First-principles data

We ran r²SCAN+D3(BJ)-ATM+SOC on Y5HfN6 in #12 (pressure: 10 GPa) and found that its density of states within about 0.4 eV of the Fermi level is 0.115 states/eV per atom.

When SnMo3SSe7 in Pm (on the lattice of VMo3SSe7) is calculated with GFN1-xTB (tight binding), the density of states within about 0.4 eV of the Fermi level is 0.315 states/eV per atom.